DFT results

1. monoclinic Mg12S10SeTe in C2, no. 5: PBEsol0 (remark: doubtful: it includes the strain energy of another functional's geometry) alloy formation enthalpy from the C222 parent compounds Mg6S5Se and Mg6S5Te 0.990 meV per atom